Computed values

1. triclinic ordered Sn3AsSe1.5S0.5 (P-1), neutral V_Se defect (site 2 of 2), 36-atom simulation cell, with respect to the elemental phases: DFT-r2SCAN defect formation enthalpy ΔH_f 1.00 eV
2. trigonal IrPtSr6 (P-31c), neutral Pt_Ir defect, 32-atom simulation cell, with respect to the elemental phases: DFT-r2SCAN defect formation enthalpy ΔH_f -1.50 eV